DFT results

crystal & system & method & remark & result \\
\hline
unsupported (001) nanosheet comprising 2 cationic layers of m-HfO2 (P21/c) & after adsorption of 2 H2O per 26 Å² on each of the two surfaces & PBEsol on r2SCAN+rVV10 geometries & the same calculation in r2SCAN+rVV10 missed its lab check & surface energy per unit area (mean of both faces, relative to the crystal and free H2O at 0 K) -0.1 J/m2; E_ads per H2O on the clean slab (negative if exothermic) -1.683 eV \\
Pca2_1 Hf0.5Zr0.5O2 (001) slab in vacuum (8 cation layers) & polarization along the c axis, alternating Hf/Zr layers, per 26 Å² surface cell: 2 adsorbed H2O per side, 1 H⁺ moved from the positive to the negative side & r2SCAN on r2SCAN+rVV10 geometries & not checked against measurements & surface energy per unit area (mean of both faces, relative to the crystal and free H2O at 0 K) -0.2 J/m2; energy above the monoclinic bulk (space group P21/c), with H2O referenced to the free molecule at 0 K 7.8 meV per cation; energy of the uncleaved crystal above the bulk monoclinic phase (space group P21/c) 55.3 meV per cation \\
free-standing ZrO2 slab (parent phase: tetragonal P42/nmc, orientation: (001), cation layers: 2) & indices referred to a 3.6 × 3.6 × 5.2 Å cell, in-plane lattice parameters optimized, as-cut areas used, clean surfaces & LDA on r2SCAN+rVV10 geometries & not checked against measurements & surface energy per unit area (mean of both faces) 1.0 J/m2; ΔE_tot w.r.t. the bulk P21/c phase 831.0 meV per cation; energy of the uncleaved crystal above the bulk monoclinic phase (space group P21/c) 54.7 meV per cation; abs. face-to-face vacuum-level offset 0.00 eV \\